Compound	Space group	System	Theory	Remark	Equilibrium activation enthalpy of vacancy-assisted diffusion, with its most stable site as the zero of energy [eV]
W	Pm-3n	Cu in solid solution	DFT (r2SCAN)	this method missed its lab check on differences between solutes	6.67
Mo	Im-3m	Ti in solid solution	DFT (r2SCAN)	this method missed its lab check on differences between solutes	4.60
Rh	Fm-3m	Si in solid solution	DFT (r2SCAN)	this method missed its lab check on differences between solutes	2.88
Ru	P63/mmc	Hf in solid solution	optB86b-vdW on r2SCAN geometries	the same calculation in r2SCAN missed its lab check on differences between solutes	4.79